First-principles data

| Crystal | System | Theory | Remark | Result |
|---|---|---|---|---|
| Al(CH$_{3}$) adsorbate on Ru(0001) | - | rev-vdW-DF2 | - | net Bader charge on the adsorbate 1.06 e; work function change on adsorption (one adsorbate per 1.02 nm²) -0.29 eV; highest harmonic wavenumber of the adsorbate 3021 cm-1 |
| Br$_{2}$ adsorbed on Ir(111)-(2×2)-O with 0.25 ML O in fcc hollows | not dissociated, surface concentration 0.98E14 cm-2 | r2SCAN+rVV10 | at best metastable, as a reacted form is lower in r2SCAN+rVV10 | net Bader charge on the adsorbate -0.14 e; work function change on adsorption 0.25 eV |
| MgCp2 adsorbed on α-cristobalite SiO2(101) with 4.9 Si-CH3 per nm² | coverage 0.61 per nm², intact | r2SCAN+rVV10 | - | net Bader charge on the adsorbate 0.02 e; vacuum level shift on adsorption 0.01 eV |
| atomic Cl adsorbed on Rh(211) precovered with 23.4 Si per nm² | 1.07 nm² cell | rev-vdW-DF2 | the surface itself rearranges; the layer rearranges into a lower form than its reference; an adsorbed state may be short-lived; the layer has a lower arrangement that the search missed | net Bader charge on the adsorbate -0.74 e; work function change on adsorption 0.19 eV; highest harmonic wavenumber of the adsorbate 318 cm-1 |
| MoBr$_{2}$ adsorbate on Mo(111) | - | rev-vdW-DF2 | - | net Bader charge on the adsorbate -0.71 e; work function change on adsorption (one adsorbate per 1.2 nm²) 0.37 eV; highest harmonic wavenumber of the adsorbate 224 cm-1 |
| CH$_{3}$CH(CH$_{3}$)NH adsorbate on CoSi$_{2}$(111), Si-terminated | - | rev-vdW-DF2 | - | net Bader charge on the adsorbate -0.61 e; work function change on adsorption (one adsorbate per 1.12 nm²) -0.73 eV; highest harmonic wavenumber of the adsorbate 3301 cm-1 |
| adsorbed SnCl$_{4}$ on unpassivated Si(100) with a p(2×2) buckled-dimer reconstruction | not dissociated, surface concentration 0.85E14 cm-2 | r2SCAN+rVV10 | partly dissociated, with a bond stretched by over 18%; at best metastable, as a reacted form is lower in r2SCAN+rVV10 | net Bader charge on the adsorbate -1.81 e; vacuum level shift on adsorption -0.12 eV; magnitude of the adsorbate's Hirshfeld spin moment 0.02 μB |